DFT results

crystal	case	method	remark	result
amorphous form of InGaZnO$_4$	O atom (bonded to 2 In, 1 Ga and 1 Zn; 3.02 Å from the defect) at an O vacancy (charge +2; the missing O was bonded to 1 In, 2 Ga and 1 Zn; nearest metals In at 2.3 Å, Zn at 2.3 Å, Ga at 2.4 Å, Ga at 2.7 Å and Ga at 2.9 Å)	LAK on r2SCAN geometries	such values missed their lab check; a learned potential made the glass; includes a lasting rearrangement of the glass	¹⁷O quadrupole coupling constant (C_Q) -1.82 MHz
hydroxylated α-cristobalite SiO$_2$(101) (single silanols, 4.9 OH/nm²)	band of the O-H stretch of hydrogen-bonded OH bonded to Si (the lower in wavenumber of 2 such; one mode per cell) at the reacting site before the step O-Hf(C5H5)(NMe2)2* → O-HfH(C5H5)(NMe2)* + MeN=CH2 (earlier: HfCp(NMe2)3 binds at O-H and loses NMe2 as HNMe2), 1.6 nm² cell	GGA-PBEsol	-	mean bond length ⟨r⟩ of the stretching bonds 1.117 Å
aqueous cleavage of the P-O bond of [PH(O)2-OPH(O)2]²⁻ by water	3 further explicit waters, in pure water, an alternative to the lowest path found, direct path with no adduct	ωB97M-V/C-PCM//B3LYP-D4	this method missed its lab check; continuum solvation is poor at so high a charge	largest free energy barrier at 25 °C measured from the reactants or any preceding minimum 148.5 kJ/mol
a single Mo adatom at a close-packed step, with Zn in every second site of its edge, of Mo(110)	-	GGA-PBEsol	the same calculation in r2SCAN+rVV10 missed its lab check on metal adatoms; the adatom is metastable, as it's lower once it enters or rearranges the surface; the added element's arrangement is assumed	E$_{ad}$ at the lower side of the step edge (isolated-atom reference, negative = stable) -6.513 eV